DFT results

Q: What does ωB97M-V//ωB97X-D3(BJ) give for the gas-phase dissociation TiCl2(NMe2)⁻ → TiCl(NMe2) + Cl⁻ (remark: not checked against measurements)?
A: The dissociation energy at 0 K is 2.53 eV.

Task: estimate the CCSD(T)//ωB97X-D3(BJ) result for the gas-phase dissociative electron attachment e⁻ + Al(NEt2) → Al + NEt2⁻ (remark: not checked against measurements).
Answer: thermochemical threshold energy at 0 K 3.00 eV

Q: What does r2SCAN give for CoSi2 (Fm-3m) (fluorite-type structure, under a constant hydrostatic tension of 2 GPa, in tension along [100], other stresses relaxed, stress and strain counted from the hydrostatic state) (remark: run without spin, though a magnetic state lies lower at the highest stress; past the first instability in r2SCAN)?
A: The transverse strain (perpendicular to the load and to [010], at 60% tensile strain) is -9.9 %, the transverse strain (perpendicular to the load and to [010], at 62.5% tensile strain) is -10.0 % and the transverse strain (perpendicular to the load and to [010], at 65% tensile strain) is -10.1 %.

Task: estimate the r2SCAN+rVV10 result for the reaction N(surface) + 3/2 F2(g) → 3 F(surface) + 1/2 N2(g) on initially clean (10-10) surface of AlN after 3.2 N per nm² have each been replaced by 3 F (0.93 nm² cell) (remark: not checked against measurements).
Answer: mean reaction energy (from zero up to this coverage) -13.65 eV

Q: What does PBE0-D3(BJ)//ωB97X-D3(BJ) give for O atom loss from gaseous OsOCl4 to form OsCl4 (remark: not checked against measurements; a ground state's spin is unsure)?
A: The bond dissociation energy at 0 K is 4.49 eV.

Task: estimate the harmonic transition-state theory on r2SCAN+rVV10//rev-vdW-DF2 result for the reaction CH3CH* → CH3* + CH* on Si-terminated NiSi2(111) (remark: the same calculation in rev-vdW-DF2 missed its lab check on barriers).
Answer: log10 of the forward rate constant in s⁻¹ (200 °C) -9.6, log10 of the forward rate constant in s⁻¹ (300 °C) -5.6, log10 of the forward rate constant in s⁻¹ (400 °C) -2.8 and log10 of the backward rate constant in s⁻¹ (300 °C, per site at unit coverages) -7.0

Q: What does r2SCAN give for a platinum–sodium defect pair (Pt_Si–Na_i) in diamond cubic Si (Fd-3m) (net spin 1 μB at charge 0 and 0 μB at charge -1) (remark: the spin is unsure; such values missed their lab check)?
A: The relaxation energy (charge 0, from the geometry of charge -1) is 0.12 eV, the Huang Rhys factor (charge 0, from the geometry of charge -1) is 6.3, the effective phonon energy (charge 0, along the 0/-1 configuration coordinate) is 19 meV, the relaxation energy (charge -1, from the geometry of charge 0) is 0.10 eV, the Huang Rhys factor (charge -1, from the geometry of charge 0) is 5.8 and the effective phonon energy (charge -1, along the 0/-1 configuration coordinate) is 18 meV.

Task: estimate the RPBE ΔSCF on r2SCAN+rVV10 geometries result for an N atom (bonded to 2 C and Zr, and to Mo of the surface; one of 3 alike) of intact adsorbed ZrCp(NMe2)3 on Mo(110) (clean surface) (coverage 0.89 per nm²) (remark: not checked against measurements).
Answer: core-level N 1s binding-energy shift (relative to N bonded to 2 C and Zr in gaseous ZrCp(NMe2)3, after adding the adsorbate-free surface's work function) 0.44 eV

Task: estimate the ωB97M-V/C-PCM//B3LYP-D4 result for the Si-C bond-breaking step in wet etching of low-k SiCOH (modeled by the Si(OH)3-CH3 cluster) by aqueous NH2O⁻ (3 further explicit waters, etchant at 1 mol/L, associative path) (remark: this method missed its lab check).
Answer: Gibbs energy of the reactant complex relative to the separated reactants (25 °C) -21.8 kJ/mol, Gibbs energy of the first transition state relative to the separated reactants (Si-O forms, 25 °C) 25.4 kJ/mol, Gibbs energy of the intermediate relative to the separated reactants (adduct, 25 °C) 14.1 kJ/mol, Gibbs energy of the second transition state relative to the separated reactants (Si-C breaks and H transfer, 25 °C) 117.5 kJ/mol and Gibbs energy of the product complex relative to the separated reactants (25 °C) -98.4 kJ/mol

Task: estimate the CCSD(T)//ωB97X-D3(BJ) result for gas-phase C2F3Br fragmentation yielding CFBr and CF2 (parent molecule: bromotrifluoroethylene) (remark: not checked against measurements).
Answer: bond dissociation energy at 0 K 3.50 eV

Task: estimate the ωB97M-V//ωB97X-D3(BJ) result for the gas-phase dissociation MoCl2(PMe3)⁻ → MoCl(PMe3) + Cl⁻ (remark: not checked against measurements; a ground state's spin is unsure).
Answer: dissociation energy at 0 K 1.41 eV

Task: estimate the PW6B95-D3(BJ)//ωB97X-D3(BJ) result for the ligand-exchange pathway from IrF6 + BCl3 to IrClF5 + BCl2F in the gas phase (remark: not checked against measurements; strong spin-orbit coupling is left out).
Answer: reaction enthalpy at 298 K -101.2 kJ/mol

Q: What does r2SCAN give for diffusion of the Ni self-interstitial along the coincidence interface of NiAl(110) with bcc Ta(110) (matched at 2:3 surface cells, rotated by 0°, Ta strained by 0.1% and 0.1%) (remark: this method missed its lab check; an idealized interface)?
A: The migration barrier (along [001]) is 0.48 eV.

Task: estimate the harmonic transition-state theory on r2SCAN+rVV10//rev-vdW-DF2 result for AlH(CH3)* → Al(CH3)* + H* on Al/Ni-terminated NiAl(110) (remark: the same calculation in rev-vdW-DF2 missed its lab check on barriers).
Answer: log10 of the forward rate constant in s⁻¹ (200 °C) 12.7, log10 of the forward rate constant in s⁻¹ (300 °C) 12.8, log10 of the forward rate constant in s⁻¹ (400 °C) 12.9 and log10 of the backward rate constant in s⁻¹ (300 °C, per site at unit coverages) 11.2

Task: estimate the r2SCAN+rVV10 result for one Kr atom in organosilica glass (SiCOH) with Si:CH3 = 3:1 (model composition Si30C10O55H30) (at one cell's bottleneck, centred 1.07 Å from the nearest atom of the undisturbed glass, closest contact Kr to H 2.66 Å, at the transition state) (remark: the glass is a bond-switching model).
Answer: harmonic wavenumber of the guest with the glass held still (highest mode) 110 cm-1 and harmonic wavenumber of the guest with the glass held still (2nd highest mode) 50 cm-1

Q: What does ωB97M-V//ωB97X-D3(BJ) give for an intermediate in the gas-phase exchange of ligands between IrF6 and SiH(CH3)3 to give IrHF5 and SiF(CH3)3 (quartet, whose only reacting bonds are the old Ir-F and the new Si-F) (remark: not checked against measurements; strong spin-orbit coupling is left out)?
A: The enthalpy at 298 K relative to the separated reactants is -110.6 kJ/mol.

Task: estimate the ωB97X-D3(BJ) result for gaseous CrO2Cl (name: chlorodioxochromium).
Answer: Hirshfeld charge on the Cr atom 0.77 e, Hirshfeld charge on each O atom -0.30 e, Hirshfeld charge on the Cl atom -0.18 e, Hirshfeld spin population on the Cr atom 1.15, Hirshfeld spin population on each O atom -0.07 and Hirshfeld spin population on the Cl atom 0.00

Q: What does HSE06 (partly with r2SCAN force constants) + T-matrix and Boltzmann transport give for a hafnium substitutional on carbon (Hf_C) in 4H-SiC (P6_3mc) (4H polytype, hexagonal (h) C site, neutral, Hf relaxed off the site, like an interstitial beside a vacancy, averaged over directions) (remark: the same calculation in r2SCAN missed its lab check; rough, as it's largely extrapolated to long waves; from a small supercell, whose images affect the defect strongly)?
A: The lattice thermal conductivity at 300 K (1e21 defects/cm³) is 29.8 W/(m K).

Q: What does PBE0-D3(BJ)//ωB97X-D3(BJ) give for the gas-phase reaction Ti(N(CH3)2)4 + Si(OH)(NH2)3 → Ti(OSi(NH2)3)(N(CH3)2)3 + HN(CH3)2 (second reactant: a molecular model of a silanol on nitride; surface modeled: silicon nitride) (remark: not checked against measurements)?
A: The reaction enthalpy at 298 K is -82.1 kJ/mol.

Q: What does r2SCAN give for Ba-doped tetragonal (P42/nmc) Hf0.5Zr0.5O2 with Ba on 3.12% of cation sites and compensating vacancies on 1.56% of O sites (clamped to the polar phase's (111) plane at -3% biaxial strain, in its own lowest orientation, one quasi-random Zr16Hf15BaO63 cell) (remark: not checked against measurements; the tetragonal cell is distorted, and is tetragonal only on average)?
A: The mean optical permittivity is 4.71.

Q: What does r2SCAN give for hydrogen interstitial defect in a-In-Zn-O, In/Zn = 2/1 (168-atom sample no. 8, Fermi level at the conduction band minimum, against ½H2) (remark: a learned potential made the glass; not checked against measurements)?
A: The formation energy at the most stable site (charge -1, counting only the hydride at -1) is 1.19 eV.

Task: estimate the RPBE-D3//r2SCAN+rVV10 result for B(OiPr)3 adsorbed on hydroxylated α-Al2O3(0001), with 15.3 bridging OH per nm² (coverage 0.73 per nm², intact) (remark: not checked against measurements).
Answer: adsorption energy (negative if bound) -0.98 eV

Task: estimate the B3LYP-D4/C-PCM with 12 explicit outer waters result for aqueous [Al(C5H7O2)2(H2O)2]⁺ (octahedral, singlet, ligand bound by 4 carbonyl O; ligand, in any protonation state: acetylacetonate) (remark: a structure keeps a stray imaginary mode).
Answer: mean bond length from Al to the ligand's carbonyl O 1.882 Å, mean bond length from Al to water 1.927 Å, number of hydrogen bonds donated to the outer waters 4 and number of hydrogen bonds accepted from the outer waters 3

Q: What does r2SCAN-D4//PBE0-D3(BJ) give for the gas-phase reaction Sc2Cl6 → 2 ScCl3 (remark: not checked against measurements)?
A: The dissociation enthalpy at 298 K is 195.7 kJ/mol.

Task: estimate the rev-vdW-DF2 result for Al(CH2CHCH2)I2 adsorbed on Al/Co-terminated CoAl(110) (remark: an adsorbate has partly split; close to its periodic image, so may depend on the cell's size; some starts fell apart, so it may be short-lived).
Answer: zero-point energy change on adsorption -0.04 eV, net Bader charge on the adsorbate -0.47 e, work function change on adsorption (one adsorbate per 0.91 nm²) -1.04 eV and highest harmonic wavenumber of the adsorbate 3019 cm-1

Task: estimate the ωB97M-V//ωB97X-D3(BJ) result for the gas-phase dissociation CF3CN⁺ → CF3 + CN⁺ (parent molecule: trifluoroacetonitrile) (remark: not checked against measurements).
Answer: dissociation energy at 0 K 5.40 eV

Q: What does CCSD(T)//ωB97X-D3(BJ) give for the addition channel of the gas-phase WOF4 + NH3 reaction leading to W(NH2)(OH)F4 (remark: not checked against measurements)?
A: The reaction enthalpy at 298 K is 20.5 kJ/mol.

Q: What does r2SCAN+rVV10 give for a free-standing ZrO2 slab (parent phase: polar orthorhombic Pca21, orientation: (100), cation layers: 6) (polar axis c, 1×2 cell, bare, doped with 2 N for O and 1 O vacancy per 51 Å² cell, dopants in the second cation layer) (remark: this method missed its lab check; the doped film is only metastable; the doped film is only metastable with the dopants in the middle)?
A: The segregation energy from the film's middle (negative if favorable) is -0.214 eV per N.

Q: What does PBE0-D3(BJ) on r2SCAN+rVV10 geometries give for the reaction Ti-O + NH3 → Ti-NH2 + H-O of one molecule with one Ti-O bond in a-TiO2 (at one 1.79 Å bond picked for a low product, with the attacked Ti bonded to 5 O, and the leaving O to 2 Ti at an angle of 138° to the bond) (remark: barely checked against measurements; a learned potential made the glass; other bonds change too; probably about 0.2 eV too low, to judge by coupled cluster on molecules; the search is unsure in glasses with a metal; the attacked bond doesn't fully break)?
A: The transition-state energy (relative to the free gas and the empty glass) is 0.83 eV and the activation barrier (from the molecule's lowest state beside the bond) is 1.64 eV.

Q: What does scalar-relativistic CCSD(T) give for an isolated system of one neutral arsenic atom and one neutral tantalum atom (lowest electronic state found, relative to the separate atoms) (remark: not checked against measurements; lacks spin-orbit coupling, which matters here)?
A: The interaction energy (1 Å apart) is 185.3 eV, the interaction energy (1.1 Å apart) is 117.6 eV, the interaction energy (1.2 Å apart) is 74.88 eV, the interaction energy (1.3 Å apart) is 48.08 eV, the interaction energy (1.4 Å apart) is 30.61 eV and the interaction energy (1.5 Å apart) is 18.89 eV.

Task: estimate the rev-vdW-DF2//PBE0-D3(BJ) result for the gas-phase reaction HCHO → CO + H2 (remark: not checked against measurements).
Answer: reaction enthalpy at 298 K 16.8 kJ/mol

Task: estimate the B2GP-PLYP-D3(BJ)//ωB97X-D3(BJ) result for the gas-phase ion-pair formation e⁻ + GaMe(OiPr) → Ga(OiPr)⁺ + CH3⁻ + e⁻ (remark: not checked against measurements).
Answer: thermochemical threshold energy at 0 K 9.76 eV